Compound; System; Method; Remark; Result
amorphous multicomponent oxide with In, Ga and Zn cations in a mole ratio of 5:1:3; "In atom (bonded to 6 O; 3.89 Å from the defect) at an O vacancy holding two H (charge 0; as two H on metals; the missing O was bonded to 2 In and 1 Zn; nearest metals In at 2.1 Å, In at 2.1 Å, Zn at 2.2 Å, In at 3.2 Å and Zn at 3.2 Å)"; DFT-r2SCAN; "such values missed their lab check, which had only other elements; a learned potential made the glass"; "¹¹⁵In quadrupole coupling C_Q (eQV_zz/h) 161 MHz; EFG asymmetry parameter η 0.54"
amorphous multicomponent oxide with In, Ga and Zn cations in a mole ratio of 10:1:1; In atom (bonded to 7 O at 2.07 to 2.57 Å), defect-free, melt-quenched sample 1; r2SCAN with semicore states; "such values missed their lab check, which had only other elements; a learned potential made the glass"; ¹¹⁵In quadrupole coupling C_Q (eQV_zz/h) -381 MHz
InGaZnO4 quenched into the amorphous state at 3 K ps⁻¹; "In atom (bonded to 5 O; 3.16 Å from the defect) at an O vacancy holding one H (charge +1; as H on metal; the missing O was bonded to 1 In and 2 Ga; nearest metals Ga at 1.5 Å, Ga at 2.0 Å, In at 2.5 Å, In at 3.2 Å and Ga at 3.6 Å)"; DFT-r2SCAN; "such values missed their lab check, which had only other elements; a learned potential made the glass; includes a lasting rearrangement of the glass"; "¹¹⁵In quadrupole coupling C_Q (eQV_zz/h) -149 MHz; EFG asymmetry parameter η 0.84"
amorphous In-Zn oxide (In:Zn = 1:1); "In atom (bonded to 6 O; 3.18 Å from the defect) at interstitial H (charge -1; as H on metal; nearest metals In at 1.8 Å, Zn at 2.3 Å, Zn at 2.6 Å, Zn at 2.7 Å and In at 3.2 Å)"; HSE06 on r2SCAN geometries; "such values missed their lab check, which had only other elements; a learned potential made the glass; usually not the lowest form at this charge"; ¹¹⁵In quadrupole coupling C_Q (eQV_zz/h) -124 MHz
amorphous In-Ga-Zn oxide (In:Ga:Zn = 4:2:3); "In atom (bonded to 4 O; to 5 O without the defect; 2.43 Å from the defect) at an O vacancy (charge +2; the missing O was bonded to 2 In, 1 Ga and 1 Zn; nearest metals Ga at 2.1 Å, In at 2.4 Å, In at 2.5 Å, Zn at 2.7 Å and In at 3.0 Å)"; DFT-r2SCAN; "such values missed their lab check, which had only other elements; a learned potential made the glass"; "¹¹⁵In quadrupole coupling C_Q (eQV_zz/h) -173 MHz; EFG asymmetry parameter η 0.80"
amorphous multicomponent oxide with In, Ga and Zn cations in a mole ratio of 2:1:1; "In atom (bonded to 5 O; 3.81 Å from the defect) at an O vacancy (charge +2; the missing O was bonded to 3 In and 1 Zn; nearest metals In at 2.4 Å, Zn at 2.5 Å, In at 2.6 Å, In at 2.6 Å and In at 3.4 Å)"; HSE06 on r2SCAN geometries; "such values missed their lab check, which had only other elements; a learned potential made the glass"; ¹¹⁵In quadrupole coupling C_Q (eQV_zz/h) -191 MHz
amorphous multicomponent oxide with In, Ga and Zn cations in a mole ratio of 5:1:6; "In atom (bonded to 5 O; 3.11 Å from the defect) at an O vacancy holding two H (charge 0; as two H on metals; the missing O was bonded to 1 In and 3 Zn; nearest metals Zn at 1.9 Å, Zn at 1.9 Å, In at 2.1 Å, Zn at 2.2 Å and In at 3.6 Å)"; DFT-r2SCAN; "such values missed their lab check, which had only other elements; a learned potential made the glass"; "¹¹⁵In quadrupole coupling C_Q (eQV_zz/h) 327 MHz; EFG asymmetry parameter η 0.46"
amorphous In-Zn-O with In:Zn = 1:5; "In atom (bonded to 5 O; 3.69 Å from the defect) at an O vacancy (charge +2; the missing O was bonded to 4 Zn; nearest metals Zn at 1.7 Å, Zn at 2.1 Å, Zn at 2.9 Å, Zn at 2.9 Å and Zn at 3.0 Å)"; LAK on r2SCAN geometries; "such values missed their lab check, which had only other elements; a learned potential made the glass"; ¹¹⁵In quadrupole coupling C_Q (eQV_zz/h) 81 MHz